Calculated properties

thermal ALD of TiN on N/Ti-terminated TiN(100) from Ti(CH3)2Cp2, then NH3, doses: 10 Pa for 2 s then 100 Pa for 10 s, with 5 s purges
functional: a mean-field microkinetic model on optB88-vdW//rev-vdW-DF2 (worse than guessing on published processes)
remark: this model missed its lab check; the model lacks some of a nitride's states, so a lack of growth may be false; the model has no sink for the precursor's carbon, so any that stays limits growth; no growth of TiN, with solid C favoured; that may be false, as this functional puts deposition too far uphill
net per-cycle N growth at 200 °C: 0.0069 atoms/nm²
net per-cycle Ti growth at 200 °C: 0.0069 atoms/nm²